crystal	space group	functional	result
Co2NiPdAl4	R-3m, rhombohedral	r2SCAN	ε″ (interband, 0.5 eV) 16; ε″ (interband, 0.75 eV) 7.9; ε″ (interband, 1 eV) 9.4; ε″ (interband, 1.25 eV) 8.7; ε″ (interband, 1.5 eV) 8.1; ε″ (interband, 2 eV) 11
SrCaAu4In2	R-3m, rhombohedral	r2SCAN	ε″ (interband, 3 eV) 5.1; ε″ (interband, 5 eV) 4.8
AgZn6Al3	P-3m1, trigonal	r2SCAN	ε″ (interband, 3 eV) 11; ε″ (interband, 5 eV) 1.8
SrAu5Al3	Cmcm	r2SCAN	ε″ (interband, 0.5 eV) 80; ε″ (interband, 0.75 eV) 54; ε″ (interband, 1 eV) 41; ε″ (interband, 1.25 eV) 35; ε″ (interband, 1.5 eV) 33; ε″ (interband, 2 eV) 19